Computed values

[HSE06-D3(BJ)//r²SCAN+rVV10] clean Si(001)-2×1, strained by −3.0% in its plane, neutral Ga atom on Si's site, 2.22 nm² cell (remark: r2SCAN+rVV10 missed its lab check; its electronic state is in doubt; may include the trapping of the dopant's carrier): ΔE_seg (L9 → L6), <0 favourable = -0.04 eV
[rev-vdW-DF2//r²SCAN+rVV10] bromine-terminated Si(001)-2×1 surface, neutral Pb atom on Si's site, 2.36 nm² simulation cell (remark: r2SCAN+rVV10 missed its lab check): ΔE_seg (L9 → L6), <0 favourable = -0.02 eV
[RPBE//r²SCAN+rVV10] adsorbate-free Si(001)-(2×1) strained biaxially by +1.5% in the surface plane, neutral Bi atom on Si's site, 2.44 nm² simulation cell (remark: r2SCAN+rVV10 missed its lab check; the reference's carrier lies at the surface, so it depends on that one's depth): ΔE_seg (L9 → L6), <0 favourable = -0.13 eV
[rev-vdW-DF2//r²SCAN+rVV10] bromine-terminated Si(001)-2×1 surface, neutral Al atom on Si's site, 2.36 nm² simulation cell (remark: r2SCAN+rVV10 missed its lab check): ΔE_seg (L9 → L6), <0 favourable = -0.02 eV, surface segregation energy from atomic layer 9 to atomic layer 1 (top layer = 1), with the site's Br displaced to the gas as ½ Br2, negative if favourable = 1.02 eV